Within r2SCAN, Ti<sub>3</sub>SiN<sub>2</sub> (space group #194) is found to have an unscreened intraband plasma energy of 3.18 eV, a smallest principal Drude plasma energy ħω_p of 3.03 eV, a first (lowest) plasmon energy of 16.03 eV, a Q<sub>LSP</sub> (−ε′/ε″) at 633 nm of 0.61, a solar absorptance of an opaque sample of 35 % and a VLT (10 nm film) of 24 %.
Within r2SCAN, YHg<sub>2</sub> (space group #191) is found to have an unscreened intraband plasma energy of 5.29 eV, a smallest principal Drude plasma energy ħω_p of 4.50 eV, a first (lowest) plasmon energy of 6.85 eV, a Q<sub>LSP</sub> (−ε′/ε″) at 633 nm of 0.20, a solar absorptance of an opaque sample of 41 % and a VLT (10 nm film) of 31 %.
Y<sub>2</sub>ScAl<sub>2</sub> (space group #71) was studied in r2SCAN, where its unscreened intraband plasma energy equals 2.42 eV, its smallest principal Drude plasma energy ħω_p equals 1.86 eV, its first (lowest) plasmon energy equals 13.09 eV, its Q<sub>LSP</sub> (−ε′/ε″) at 633 nm equals 0.37, its solar absorptance of an opaque sample equals 44 % and its VLT (10 nm film) equals 38 %.
La<sub>4</sub>Ag (space group #139) was studied in r2SCAN, where its unscreened intraband plasma energy equals 3.27 eV, its smallest principal Drude plasma energy ħω_p equals 1.87 eV, its first (lowest) plasmon energy equals 9.39 eV, its Q<sub>LSP</sub> (−ε′/ε″) at 633 nm equals 0.29, its solar absorptance of an opaque sample equals 37 % and its VLT (10 nm film) equals 23 %.
Within r2SCAN, BiZrO4 (space group Cmmm) is found to have an unscreened intraband plasma energy of 2.34 eV, a smallest principal Drude plasma energy ħω_p of 0.98 eV, a first (lowest) plasmon energy of 1.15 eV, a threshold photon energy ħω_ib for interband absorption of 2.45 eV, an above-plasmon transparency window width of 1.30 eV and a solar absorptance of an opaque sample of 77 %.
Within r2SCAN, Mg7Sn5 (space group C2/m) is found to have an unscreened intraband plasma energy of 4.86 eV, a smallest principal Drude plasma energy ħω_p of 1.52 eV, a first (lowest) plasmon energy of 12.24 eV, a solar absorptance of an opaque sample of 41 %, a VLT (10 nm film) of 16 % and a spectral width of the hyperbolic regime of 0.99 eV.
Within r2SCAN, Nb<sub>5</sub>Pd<sub>2</sub> (space group #139) is found to have an unscreened intraband plasma energy of 5.18 eV, a smallest principal Drude plasma energy ħω_p of 3.75 eV, a first (lowest) plasmon energy of 10.74 eV, a Q<sub>LSP</sub> (−ε′/ε″) at 633 nm of 0.01, a solar absorptance of an opaque sample of 35 % and a VLT (10 nm film) of 17 %.
Within r2SCAN, Zr<sub>2</sub>WB<sub>6</sub> (space group #191) is found to have an unscreened intraband plasma energy of 6.43 eV, a smallest principal Drude plasma energy ħω_p of 6.33 eV, a first (lowest) plasmon energy of 21.99 eV, a Q<sub>LSP</sub> (−ε′/ε″) at 633 nm of 0.34, a solar absorptance of an opaque sample of 36 % and a VLT (10 nm film) of 34 %.
Ta<sub>8</sub>WMo<sub>2</sub> (space group #12) was studied in r2SCAN, where its unscreened intraband plasma energy equals 5.57 eV, its smallest principal Drude plasma energy ħω_p equals 5.35 eV, its first (lowest) plasmon energy equals 23.10 eV, its Q<sub>LSP</sub> (−ε′/ε″) at 633 nm equals 0.00, its solar absorptance of an opaque sample equals 35 % and its VLT (10 nm film) equals 23 %.
Within r2SCAN, S-phase MgCuAl<sub>2</sub> is found to have an unscreened intraband plasma energy of 6.53 eV, a smallest principal Drude plasma energy ħω_p of 5.55 eV, a first (lowest) plasmon energy of 14.84 eV, a Q<sub>LSP</sub> (−ε′/ε″) at 633 nm of 0.20, a solar absorptance of an opaque sample of 31 % and a VLT (10 nm film) of 13 %.
Ti<sub>2</sub>CuBi<sub>3</sub> (space group #115) was studied in r2SCAN, where its unscreened intraband plasma energy equals 3.39 eV, its smallest principal Drude plasma energy ħω_p equals 1.67 eV, its first (lowest) plasmon energy equals 16.22 eV, its solar absorptance of an opaque sample equals 44 %, its VLT (10 nm film) equals 15 % and its spectral width of the hyperbolic regime equals 0.00 eV.
La<sub>3</sub>Ag<sub>4</sub>Ga<sub>4</sub> (space group #71) was studied in r2SCAN, where its unscreened intraband plasma energy equals 3.74 eV, its smallest principal Drude plasma energy ħω_p equals 2.93 eV, its first (lowest) plasmon energy equals 11.84 eV, its Q<sub>LSP</sub> (−ε′/ε″) at 633 nm equals 0.15, its solar absorptance of an opaque sample equals 41 % and its VLT (10 nm film) equals 35 %.
HfCu<sub>5</sub>Zn<sub>7</sub> (space group #44) was studied in r2SCAN, where its unscreened intraband plasma energy equals 4.56 eV, its smallest principal Drude plasma energy ħω_p equals 4.35 eV, its first (lowest) plasmon energy equals 13.45 eV, its Q<sub>LSP</sub> (−ε′/ε″) at 633 nm equals 0.98, its solar absorptance of an opaque sample equals 29 % and its VLT (10 nm film) equals 32 %.
Within r2SCAN, Ir<sub>3</sub>Zn (space group #12) is found to have an unscreened intraband plasma energy of 5.54 eV, a smallest principal Drude plasma energy ħω_p of 3.42 eV, a Q<sub>LSP</sub> (−ε′/ε″) at 633 nm of 0.29, a solar absorptance of an opaque sample of 30 %, a VLT (10 nm film) of 13 % and a spectral width of the hyperbolic regime of 0.00 eV.
Within r2SCAN, CeOsSi<sub>3</sub> (space group #107) is found to have an unscreened intraband plasma energy of 2.36 eV, a first (lowest) plasmon energy of 17.21 eV, a solar absorptance of an opaque sample of 46 %, a VLT (10 nm film) of 22 %, a spectral width of the hyperbolic regime of 0.00 eV and an average interband contribution to Im(ε) in the 800–2500 nm range of 31.
Within r2SCAN, Ti<sub>3</sub>Ru<sub>2</sub>Pt (space group #123) is found to have an unscreened intraband plasma energy of 4.06 eV, a smallest principal Drude plasma energy ħω_p of 2.96 eV, a first (lowest) plasmon energy of 11.20 eV, a solar absorptance of an opaque sample of 44 %, a VLT (10 nm film) of 18 % and a spectral width of the hyperbolic regime of 0.00 eV.
HfZr<sub>3</sub>C<sub>2</sub>Sb<sub>2</sub> (space group #156) was studied in r2SCAN, where its unscreened intraband plasma energy equals 4.85 eV, its smallest principal Drude plasma energy ħω_p equals 3.84 eV, its first (lowest) plasmon energy equals 18.37 eV, its Q<sub>LSP</sub> (−ε′/ε″) at 633 nm equals 0.29, its solar absorptance of an opaque sample equals 43 % and its VLT (10 nm film) equals 33 %.
Within r2SCAN, Ca2CuIn8 (space group P4/mmm) is found to have an unscreened intraband plasma energy of 5.98 eV, a smallest principal Drude plasma energy ħω_p of 5.15 eV, a first (lowest) plasmon energy of 11.54 eV, a Q<sub>LSP</sub> (−ε′/ε″) at 633 nm of 1.3, a solar absorptance of an opaque sample of 21 % and a VLT (10 nm film) of 20 %.
Ba<sub>2</sub>MgAg<sub>6</sub>Zn (space group #12) was studied in r2SCAN, where its unscreened intraband plasma energy equals 3.45 eV, its smallest principal Drude plasma energy ħω_p equals 3.11 eV, its first (lowest) plasmon energy equals 7.78 eV, its Q<sub>LSP</sub> (−ε′/ε″) at 633 nm equals 1.0, its solar absorptance of an opaque sample equals 31 % and its VLT (10 nm film) equals 39 %.
Sr<sub>3</sub>Ir<sub>4</sub>Ga<sub>4</sub> (space group #217) was studied in r2SCAN, where its unscreened intraband plasma energy equals 2.44 eV, its first (lowest) plasmon energy equals 12.93 eV, its Q<sub>LSP</sub> (−ε′/ε″) at 633 nm equals 0.17, its solar absorptance of an opaque sample equals 45 %, its VLT (10 nm film) equals 37 % and its average interband contribution to Im(ε) in the 800–2500 nm range equals 35.
Within r2SCAN, RhPtGa<sub>4</sub> (space group #141) is found to have an unscreened intraband plasma energy of 6.96 eV, a Q<sub>LSP</sub> (−ε′/ε″) at 633 nm of 2.6, a solar absorptance of an opaque sample of 24 %, a VLT (10 nm film) of 51 % and an average interband contribution to Im(ε) in the 800–2500 nm range of 27.
Within r2SCAN, CaRhIr2Al4 (space group R-3m) is found to have an unscreened intraband plasma energy of 3.51 eV, a smallest principal Drude plasma energy ħω_p of 1.32 eV, a first (lowest) plasmon energy of 17.70 eV, a solar absorptance of an opaque sample of 46 %, a VLT (10 nm film) of 24 % and a spectral width of the hyperbolic regime of 0.09 eV.
Within r2SCAN, YbGa2 (space group P6/mmm) is found to have an unscreened intraband plasma energy of 4.98 eV, a smallest principal Drude plasma energy ħω_p of 4.38 eV, a first (lowest) plasmon energy of 13.51 eV, a solar absorptance of an opaque sample of 38 %, a VLT (10 nm film) of 20 % and a spectral width of the hyperbolic regime of 0.00 eV.
Ti2NbRh2Al5 (space group P4/mbm) was studied in r2SCAN, where its unscreened intraband plasma energy equals 1.99 eV, its first (lowest) plasmon energy equals 17.25 eV, its solar absorptance of an opaque sample equals 44 %, its VLT (10 nm film) equals 22 %, its spectral width of the hyperbolic regime equals 0.00 eV and its average interband contribution to Im(ε) in the 800–2500 nm range equals 42.